DFT results

1. the gas-phase protolysis AlH(CH3)(NH2) + NH3 → AlH(NH2)2 + CH4: ωB97X-D3(BJ) change in entropy from reactants to products at 298 K and 1 bar -19.0 J/(mol K), zero-point vibrational energy contribution to the heat of reaction 0.8 kJ/mol
2. homogeneous gas reaction in which ZrHCl$_3$ and SiH$_4$ swap ligands to yield ZrH$_2$Cl$_2$ and SiH$_3$Cl: ωB97X-D3(BJ) change in entropy from reactants to products at 298 K and 1 bar 18.3 J/(mol K), zero-point vibrational energy contribution to the heat of reaction -1.5 kJ/mol
3. WOF$_4$ + CH$_3$CH$_2$OH → WO(CH$_3$CH$_2$O)F$_3$ + HF (gas-phase protonolysis): ωB97X-D3(BJ) change in entropy from reactants to products at 298 K and 1 bar -14.8 J/(mol K), zero-point vibrational energy contribution to the heat of reaction -6.0 kJ/mol
4. homogeneous gas reaction SiF$_4$ + GeH$_2$ → GeH$_2$FSiF$_3$ (bond insertion): ωB97X-D3(BJ) change in entropy from reactants to products at 298 K and 1 bar -127.0 J/(mol K), zero-point vibrational energy contribution to the heat of reaction 12.3 kJ/mol
5. the gas-phase abstraction Si(CH3)3(N(CH3)2) + Cl → Si(CH3)3(N(CH2)(CH3)) + HCl: ωB97X-D3(BJ) change in entropy from reactants to products at 298 K and 1 bar 31.9 J/(mol K), zero-point vibrational energy contribution to the heat of reaction -18.1 kJ/mol
6. the gas-phase protolysis MoO(CH3O)2Cl2 + CH3OH → MoO(CH3O)3Cl + HCl: ωB97X-D3(BJ) change in entropy from reactants to products at 298 K and 1 bar -8.0 J/(mol K), zero-point vibrational energy contribution to the heat of reaction -10.5 kJ/mol
7. the gas-phase silylation MoOF4 + Si2Cl6 → MoO(SiCl3)F3 + SiCl3F: ωB97X-D3(BJ) change in entropy from reactants to products at 298 K and 1 bar 18.2 J/(mol K), zero-point vibrational energy contribution to the heat of reaction 0.4 kJ/mol
8. gas-phase reaction MoOF4 + Si(OSiH3)3 → MoF4 + Si(O)(OSiH3)3, second reactant: a molecular model of an E′ centre, which is a threefold Si with an unpaired electron; surface modeled: silica: ωB97X-D3(BJ) (remark: the pair has a much lower bound form, so the molecule may stay on the site instead) change in entropy from reactants to products at 298 K and 1 bar 39.6 J/(mol K), zero-point vibrational energy contribution to the heat of reaction -5.1 kJ/mol
9. gas-phase silylation Co(Me-amd)2 + SiH4 → Co(Me-amd)(SiH3) + HMe-amd, HMe-amd: N,N'-dimethylacetamidine, Me-amd: N,N'-dimethylacetamidinate: ωB97X-D3(BJ) change in entropy from reactants to products at 298 K and 1 bar 64.9 J/(mol K), zero-point vibrational energy contribution to the heat of reaction 10.4 kJ/mol
10. gas-phase ligand exchange CpRu(CO)2Et + BCl$_3$ → CpRu(CO)2Cl + BCl$_2$CH$_2$CH$_3$: ωB97X-D3(BJ) change in entropy from reactants to products at 298 K and 1 bar 19.3 J/(mol K), zero-point vibrational energy contribution to the heat of reaction -0.4 kJ/mol
11. abstraction reaction Sn(CH$_3$)$_4$ + CH$_3$ → Sn(CH$_2$)(CH$_3$)$_3$ + CH$_4$ in the gas phase: ωB97X-D3(BJ) change in entropy from reactants to products at 298 K and 1 bar 25.2 J/(mol K), zero-point vibrational energy contribution to the heat of reaction 3.4 kJ/mol
12. gas-phase Rh(hfac)(CO)$_2$ + H$_2$ oxidative addition yielding RhH$_2$(hfac)(CO)$_2$, hfac: hexafluoroacetylacetonate: ωB97X-D3(BJ) change in entropy from reactants to products at 298 K and 1 bar -115.0 J/(mol K)
13. the gas-phase reaction Ru(cyclo[CHCHCHCHN])(EtCp) + Si(NH2)4 → Ru(cyclo[CHCHCHCHN])(NHSi(NH2)3) + EtCpH, second reactant: a molecular model of an amino group; surface modeled: silicon nitride; EtCpH: 1-ethylcyclopentadiene: ωB97X-D3(BJ) (remark: the new group bends back onto the metal, which a surface may not allow) change in entropy from reactants to products at 298 K and 1 bar 28.8 J/(mol K), zero-point vibrational energy contribution to the heat of reaction -2.8 kJ/mol
14. homogeneous gas reaction in which GeCl$_4$ and Ga(CH$_3$)$_3$ swap ligands to yield GeCl$_3$CH$_3$ and Ga(CH$_3$)$_2$Cl: ωB97X-D3(BJ) change in entropy from reactants to products at 298 K and 1 bar 13.2 J/(mol K), zero-point vibrational energy contribution to the heat of reaction 4.8 kJ/mol
15. gas-phase protolytic ligand exchange between RhCl3 and CH3C(O)OH forming Rh(CH3C(O)O)Cl2 and HCl: ωB97X-D3(BJ) (remark: a ground state's spin is unsure) change in entropy from reactants to products at 298 K and 1 bar -15.9 J/(mol K), zero-point vibrational energy contribution to the heat of reaction -12.5 kJ/mol
16. the gas-phase reaction RuH2(PF3)4 + NH3 → RuH(NH2)(PF3)4 + H2: PBE0-D3(BJ) (remark: not checked against measurements; a species has a lower, rearranged form) ΔS(298 K, 1 bar) for the reaction -20 J/(mol K)